With r²SCAN+rVV10, we obtain for a shorted metal-ferroelectric-metal structure of Pca2_1 Hf0.5Zr0.5O2(001) with W(110) as top and bottom electrodes (8 cation planes thick, ordered alloy, bcc W strained to fit the film, abrupt single-domain model, polarization counted from cubic fluorite, polarized from bottom to top, with one added H atom between cation planes 1 and 2 from the bottom, one per 79 Å², neutral cell) (remark: not checked against measurements) a raw formation energy of an added H atom with respect to H2 at 0 K of 0.95 eV, a net electrons gained by the bottom electrode's host atoms from the defect (QTAIM) of 0.21, an electron donation from the defect to the top electrode (TE) atoms by Bader partitioning of 0.03 and a Bader charge of the added H of 0.61 e.
Calculations on a short-circuited TiN(111)/Hf0.5Zr0.5O2(001)/TiN(111) capacitor with a polar Pca2_1 film and Ti-terminated electrodes (8 cation planes thick, ordered alloy, rock-salt TiN strained to fit the film, abrupt single-domain model, polarization counted from cubic fluorite, polarized from bottom to top, with one added H atom in the top electrode, one per 79 Å², neutral cell) with PBEsol on r²SCAN+rVV10 geometries (remark: not checked against measurements; the film became distorted at an interface) yield a raw formation energy of an added H atom with respect to H2 at 0 K of 1.90 eV.
With PBEsol with a finer k-mesh on r²SCAN+rVV10 geometries, we obtain for a shorted metal-ferroelectric-metal structure of Pca2_1 Hf0.5Zr0.5O2(001) with Mo(110) as top and bottom electrodes (8 cation planes thick, ordered alloy, bcc Mo strained to fit the film, abrupt single-domain model, polarization counted from cubic fluorite, polarized from bottom to top, with one added H atom between cation planes 2 and 3 from the bottom, one per 79 Å², neutral cell) (remark: not checked against measurements) a raw formation energy of an added H atom with respect to H2 at 0 K of 0.97 eV.